Al₈Ni₇Ca [R3m] by r2SCAN -> net magnetization 0.00 μ_B/atom
BaSb₂As [C2] by r²SCAN+rVV10 -> net magnetization 0.00 μ_B/atom
RhSbTe [Pnma] by r2SCAN -> net magnetization 0.00 μ_B/atom
IrBa₄O₇ [C2] by r2SCAN -> net magnetization 0.00 μ_B/atom